We ran r2SCAN+rVV10 on BiCoC3O3 in I41/amd and found that its density is 4.41 g cm⁻³, its ΔE vs. competing phases is 311 meV/atom and its atomization energy per atom is 5.50 eV per atom. When Sr3Nd4O9 in #9 is calculated with HSE, the ΔEf is -3.1 eV per atom. When Cu3FeS4 in #156 is calculated with HSE (remark: the magnetic order is undecided), the magnetic moment is 0.0 μ_B/atom. We ran r²SCAN on Co5Pt4 in I4/mmm and found that its √⟨v_F²⟩ is 4.48 10⁵ m/s, its plasma frequency along the a axis is 5.41 eV, its plasma frequency ωp along b is 5.41 eV and its ħω_p,c is 5.82 eV. We ran r²SCAN on the (041) facet of ordered ZnSe0.9375S0.0625 in #8 and found that its surface energy σ is 0.4 J m⁻². When HgCdTe2 in P-4m2 is calculated with r2SCANh, the ΔEf is -0.4 eV per atom. We ran r²SCAN on Ba4VN4 in #2 and found that its V/N is 23 A^3/atom. When the (011) facet of Pb5O4(SO4) in #14 is calculated with r²SCAN (remark: on (011), next to O and Pb), the r2SCAN energy of H2 fragments coadsorbed on neighboring sites is -0.61 eV. We ran r2SCAN+U on Sr16Co7GeTe8O48 in #2 and found that its B0 is 136 GPa. When NiIrP in #216 is calculated with r²SCAN, the equilibrium crystal shape (ECS) elongation is 1, the degree of flatness of the equilibrium particle shape is 1, the proportion of the equilibrium particle surface occupied by the dominant facet type is 37 %, the weighted surface energy of the Wulff shape is 1.585 J m⁻², the formation energy at a particle size of 5 nm is -0.361 eV per atom and the Wulff shape sphericity Ψ is 0.97. When Sc2OsRh in #225 is calculated with GGA-PBEsol, the magnetic moment is 0.0 μ_B/atom. We ran r²SCAN on Ca2Ag3In5 in Cmc21 and found that its mean formation energy of a set of vacancies is 0.75 eV.